| Formula | Symmetry | Case | Method | Remark | Isotropic HFCC of ⁸⁹Y [MHz] | Anisotropic ⁸⁹Y hyperfine parameter b (A∥ = a + 2b) [MHz] |
|---|---|---|---|---|---|---|
| cubic Y2O3 | Ia-3 | N on O's site, charge 0, spin 1/2, about C1 symmetry, nucleus: Y with 5 O at 2.22 to 2.33 Å and 1 N at 2.42 Å, 2.42 Å from the atom with the most spin | PBEsol on HSE06 geometries | the isotropic part lacks core polarization | -16.8 | -7.40 |